compound & space group & system & functional & remark & result \\
\hline
tetragonal TiO2 (titanium dioxide) & I41/amd, No. 141 & diffusion of interstitial tin, anatase, net charge +4 & r²SCAN & In r2SCAN a form with the displaced host atom further from the guest, or the host further rearranged, lies up to 0.2 eV below the lowest compact form & 3D migration energy barrier Em 1.48 eV \\
SiC & - & W migration by the interstitial mechanism, 4H, charge 0 & RPA+ on r²SCAN's orbitals & this method missed its lab check & migration energy barrier Em within the (0 0 1) plane 3.19 eV \\
cubic BAs (boron arsenide) & F-43m, No. 216 & vacancy-mediated germanium diffusion on the boron sublattice, zinc-blende, doubly negative & HSE06 & - & 3D migration energy barrier Em 3.91 eV; maximum E_saddle among steps that move the dopant 1.91 eV \\
LiF (lithium fluoride) & - & fluorine vacancy migration, rock-salt, singly positive & HSE06 & - & 1NN hop barrier (d = 2.82 Å) 0.80 eV \\
CdTe & - & P migration by the interstitial mechanism, zinc-blende, charge -1 & RPA+ on HSE06's orbitals & In r2SCAN, at the highest saddle, a mostly filled level lies 0.28 eV above the host's conduction edge, so with that method's gap the defect may not hold this charge there; this method missed its lab check & energy barrier for migration in three dimensions 0.59 eV \\
triclinic AgVP2Se6 & P1, No. 1 & diffusion of interstitial silver, ion charge: 1, path: the easiest & HSE06 on a learned potential's paths & - & migration energy barrier 0.43 eV \\
BN & F-43m & Sc migration by the vacancy mechanism, zinc-blende, on B's site, paired with a vacancy of B, charge -3 & HSE06 & - & 3D migration energy barrier Em 4.55 eV \\
zinc-blende ZnSe & F-43m & Zn migration by the vacancy mechanism, charge: 2, path: the easiest & r²SCAN on a learned potential's paths & - & migration energy barrier 1.29 eV \\